Computed values

ZB gallium monoarsenide, chlorine-for-arsenic substitution (ClAs), net magnetization 1 μB (q = +1), 0 μB (q = 0) by r2SCAN (remark: one charge is never the lowest (negative U); one vibration describes it poorly; such barriers missed their lab check, and real ones can be far lower) → classical electron-capture energy barrier from the crossing of the configuration-coordinate curves, initial charge +1 0.31 eV
HfO2 (Pca21), Al on Hf's site, net spin 1 μB at charge 0 and 0 μB at charge -1 by r2SCAN (remark: the same atoms are lower as another defect; from an extrapolated curve; such barriers missed their lab check, and real ones can be far lower) → hole capture barrier Eb (classical, CCD, initial charge state q = -1) 0.10 eV, Marcus barrier for valence-band hole capture by the -1 charge state 0.13 eV
β-gallium sesquioxide, vacancy–carbon defect pair (VO–CO), on O bonded to 3 Ga at 1.91 Å on average and O bonded to 4 Ga at 2.01 Å on average, magnetization 0 μB per cell at charge +2 and 1 μB per cell at charge +1, not the lowest-energy form at charge +2 by DD-r²SCAN (remark: one charge is never the lowest (negative U); such barriers missed their lab check, and real ones can be far lower) → classical electron-capture energy barrier from the crossing of the configuration-coordinate curves, initial charge +2 1.24 eV, Marcus barrier for electron capture in charge state +2 1.19 eV
cubic Y2O3 (Ia-3), vanadium (V, which isn't a vacancy) on Y's site, on the Y site with 6 O neighbours at a mean 2.28 Å, net spin 0 μB at charge +2 and 1 μB at charge +1 by HISS (remark: such barriers missed their lab check, and real ones can be far lower) → classical electron-capture energy barrier from the crossing of the configuration-coordinate curves, initial charge +2 1.44 eV, Marcus barrier for electron capture in charge state +2 1.45 eV
hexagonal La2O3 (P-3m1), Ni on La's site, net spin 2 μB at charge -1 and 1 μB at charge -2, in a metastable form at charge -2 by DD-r²SCAN (remark: it has rearranged away from the named sites; one vibration describes it poorly; such barriers missed their lab check, and real ones can be far lower) → classical electron-capture energy barrier from the crossing of the configuration-coordinate curves, initial charge -1 0.00 eV, Marcus barrier for electron capture in charge state -1 0.00 eV
wurtzite aluminium nitride, vacancy–calcium defect pair (VN–CaAl), net magnetization 1 μB (q = +1), 0 μB (q = 0) by DD-r²SCAN (remark: from an extrapolated curve; such barriers missed their lab check, and real ones can be far lower) → hole capture barrier Eb (classical, CCD, initial charge state q = 0) 0.37 eV
indium gallium zinc oxide (P2/m), zinc–tungsten defect pair (ZnGa–WIn), cation-ordered model, 6-fold O-coordinated In site, mean neighbour distance 2.19 Å, spin moment 0 μB at charge +2 and 1 μB at charge +1 by r2SCAN (remark: from an extrapolated curve; such barriers missed their lab check, and real ones can be far lower) → classical electron-capture energy barrier from the crossing of the configuration-coordinate curves, initial charge +2 0.20 eV, Marcus barrier for electron capture in charge state +2 0.14 eV, Marcus barrier for valence-band hole capture by the +1 charge state 0.11 eV
diamond-cubic germanium, tin–nitrogen defect pair (SnGe–NGe), net magnetization 1 μB (q = 0), 0 μB (q = -1) by DD-r²SCAN (remark: the carrier changes its orbital on the way; one vibration describes it poorly; from an extrapolated curve; such barriers missed their lab check, and real ones can be far lower) → hole capture barrier Eb (classical, CCD, initial charge state q = -1) 0.01 eV
hexagonal gallium mononitride, phosphorus–calcium defect pair (PN–CaGa), net magnetization 1 μB (q = 0), 0 μB (q = -1) by r2SCAN (remark: the pair isn't bound at some charges; from an extrapolated curve; such barriers missed their lab check, and real ones can be far lower) → hole capture barrier Eb (classical, CCD, initial charge state q = -1) 0.06 eV
c-diindium trioxide, vacancy–magnesium defect pair (VO–MgIn), In site with 6 O ligands, mean bond length 2.19 Å, net spin moment 1 μB when the charge is +2 and 0 μB when it is +1, metastable geometry at charge +1 by HSE06 (remark: the host also self-traps holes; such barriers missed their lab check, and real ones can be far lower) → hole capture barrier Eb (classical, CCD, initial charge state q = +1) 0.17 eV
beta-trisilicon tetranitride, technetium-for-silicon substitution (TcSi), spin magnetic moments of 2 and 3 μB in charge states -3 and -4, respectively, metastable in charge state -3 by HISS (remark: one charge is never the lowest (negative U); an unsure charge correction; one vibration describes it poorly; such barriers missed their lab check, and real ones can be far lower) → classical electron-capture energy barrier from the crossing of the configuration-coordinate curves, initial charge -3 1.23 eV, Marcus barrier for electron capture in charge state -3 0.27 eV, Marcus barrier for valence-band hole capture by the -4 charge state 1.15 eV
zincblende SiGe, iridium-for-silicon substitution (IrSi), atomically ordered alloy, net magnetization 0 μB/cell (q = +1), 1 μB/cell (q = 0) by DD-r²SCAN (remark: from an extrapolated curve; such barriers missed their lab check, and real ones can be far lower) → classical electron-capture energy barrier from the crossing of the configuration-coordinate curves, initial charge +1 0.58 eV
α-quartz silicon(IV) oxide (P3_221), copper–boron defect pair (Cu_i–B_Si), spin magnetic moments of 1 and 0 μB in charge states -1 and -2, respectively, metastable in charge state -2 by r2SCAN (remark: one charge is never the lowest (negative U); such barriers missed their lab check, and real ones can be far lower) → classical electron-capture energy barrier from the crossing of the configuration-coordinate curves, initial charge -1 0.03 eV, Marcus barrier for electron capture in charge state -1 0.03 eV
rutile tin(IV) oxide, calcium-for-tin substitution (CaSn), net magnetization 2 μB (q = 0), 1 μB (q = -1) by HISS (remark: from an extrapolated curve; such barriers missed their lab check, and real ones can be far lower) → classical electron-capture energy barrier from the crossing of the configuration-coordinate curves, initial charge 0 0.19 eV, hole capture barrier Eb (classical, CCD, initial charge state q = -1) 0.01 eV
alpha-aluminum(III) oxide (R-3c), vacancy–carbon defect pair (VO–CAl), net magnetization 2 μB (q = -1), 1 μB (q = -2) by HSE06 (remark: the same atoms are lower as another defect; it has rearranged away from the named sites; such barriers missed their lab check, and real ones can be far lower) → classical electron-capture energy barrier from the crossing of the configuration-coordinate curves, initial charge -1 0.43 eV, Marcus barrier for electron capture in charge state -1 0.42 eV, Marcus barrier for valence-band hole capture by the -2 charge state 1.13 eV
rutile (titanium(IV) oxide), chromium-for-titanium substitution (CrTi), net magnetization 0 μB (q = +2), 1 μB (q = +1) by HSE06 (remark: a lower electronic state was found; depends on the cell's size; from an extrapolated curve; such barriers missed their lab check, and real ones can be far lower) → classical electron-capture energy barrier from the crossing of the configuration-coordinate curves, initial charge +2 1.09 eV
carbon (Fd-3m), hafnium on a lattice site (HfC), net magnetization 0 μB (q = 0), 1 μB (q = -1) by r2SCAN (remark: one charge would lose its carrier to a band; such barriers missed their lab check, and real ones can be far lower) → classical electron-capture energy barrier from the crossing of the configuration-coordinate curves, initial charge 0 0.10 eV
4H-carborundum, nitrogen–sulfur defect pair (N_i–S_C), at a hexagonal (h) C lattice site, total spin moment 1 μB in the 0 charge state and 0 μB in the -1 charge state, a metastable rather than ground state in the 0 charge state by HISS (remark: one charge is never the lowest (negative U); such barriers missed their lab check, and real ones can be far lower) → classical electron-capture energy barrier from the crossing of the configuration-coordinate curves, initial charge 0 0.42 eV, Marcus barrier for electron capture in charge state 0 0.54 eV, Marcus barrier for valence-band hole capture by the -1 charge state 0.34 eV
diamond cubic elemental silicon (Fd-3m), sodium–carbon defect pair (Na_i–C_Si), net magnetization 0 μB (q = +1), 1 μB (q = 0) by HISS (remark: one charge is never the lowest (negative U); the pair isn't bound at some charges; one vibration describes it poorly; such barriers missed their lab check, and real ones can be far lower) → hole capture barrier Eb (classical, CCD, initial charge state q = 0) 0.05 eV
argutite (germanium(IV) oxide), nickel-for-germanium substitution (NiGe), net magnetization 1 μB (q = -1), 2 μB (q = -2) by HSE06 (remark: from an extrapolated curve; such barriers missed their lab check, and real ones can be far lower) → hole capture barrier Eb (classical, CCD, initial charge state q = -2) 0.38 eV
tetragonal strontium titanium trioxide, copper-for-titanium substitution (CuTi), net magnetization 1 μB (q = +2), 0 μB (q = +1) by DD-r²SCAN (remark: a lower electronic state was found; depends on the cell's size; may include a distortion of the host itself; such barriers missed their lab check, and real ones can be far lower) → classical electron-capture energy barrier from the crossing of the configuration-coordinate curves, initial charge +2 0.46 eV